{"compound": "La4Pt6ZnHgSn8", "space_group": "I-42m", "method": "r2SCAN", "remark": "doubtful: the cell and its end members may not have kept one structure", "alloy formation enthalpy from the P-4m2 parent compounds La2Pt3ZnSn4 and La2Pt3HgSn4 [meV atom⁻¹]": -1.834}
{"compound": "TaAsTe(100) slab", "space_group": "Immm, #71", "system": "7.1 Å thin film", "method": "vdW-DF-C09", "work function [eV]": 4.92}
{"compound": "Hf2Mo4CN5", "space_group": "C2, #5", "system": "V_Hf[0], 36 atoms/cell", "method": "PBEsol", "electronic density of states near the Fermi level (within about 0.4 eV) [states/eV per atom]": 0.328}
{"compound": "Fr4AuBr3", "space_group": "Cmmm, #65", "system": "V_Br[0] (site 2 of 2), 32-atom host supercell, chemical potentials taken from the elemental phases", "method": "PBEsol", "energy of formation [eV]": 3.87}
{"compound": "Ba2Pt4Ga3Sb", "space_group": "C222", "system": "La substituting for Ba, 1 in 6", "method": "r2SCAN+D3(BJ)-ATM", "energy of substitution [eV]": -0.81}
{"compound": "ScGe", "space_group": "Pnma", "system": "(001) surface, 10.8 Å film", "method": "HSE06", "electronic density of states near the Fermi level (within about 0.2 eV) [states/eV per atom]": 0.497}
{"compound": "HfTi4C5", "space_group": "R-3m", "system": "W substituting for Hf, 1 in 4", "method": "r2SCAN", "energy of substitution [eV]": 1.32}
{"compound": "Na2CaSnBr6", "space_group": "R3", "system": "Hg substituting for Na (site 2 of 2), 1 in 6", "method": "PBEsol", "total spin moment per cell [Bohr magnetons]": 1}
{"compound": "Sc3HfPd4", "space_group": "R-3m", "system": "Nb substituting for Hf, 1 in 4", "method": "r2SCAN", "lattice parameter a [angstrom]": 4.655, "unit-cell edge length c [angstrom]": 22.95, "average nearest-neighbor distance at the 8-coordinate dopant site [angstrom]": 2.774, "volumetric strain based on volume per atom [%]": -0.594}
{"compound": "La3Co2Si2N3", "space_group": "I4/mmm", "system": "(100) surface, 7.5 Å film", "method": "PBEsol", "E_surf [J/m2]": 1.68}
{"compound": "LiAlP2S6", "system": "Se_P in a sheet, site fraction 1/8", "method": "optB88-vdW", "remark": "doubtful: it includes the strain energy of another functional's geometry", "energy of substitution [eV]": 3.27}
{"compound": "Hf2Ti4In3(100) slab", "space_group": "C2/m, #12", "system": "20.7 Å thin film", "method": "PBEsol", "E_surf [J/m2]": 1.78}
{"compound": "ScWO4", "space_group": "Cmmm", "system": "(010) surface, 13.9 Å film", "method": "HSE06", "work function [eV]": 4.37}
{"compound": "Lu4Te3O4", "space_group": "C2/m", "method": "r2SCAN", "cell volume per atom [Å3/atom]": 19.7}
{"compound": "NiWO4(010) slab", "space_group": "P2/c, #13", "system": "11.2 Å thin film", "method": "vdW-DF", "remark": "not the ground state; doubtful: it includes the strain energy of another functional's geometry", "E_surf [J/m2]": 0.92}
{"compound": "NbV4W5", "space_group": "P4/mmm, #123", "method": "r2SCAN", "lattice parameter a [angstrom]": 3.102, "unit-cell edge length c [angstrom]": 15.48, "volumetric mass density [g/cc]": 13.55, "mean nearest-neighbour distance [angstrom]": 2.672, "separation of the closest pair of atoms [angstrom]": 2.659}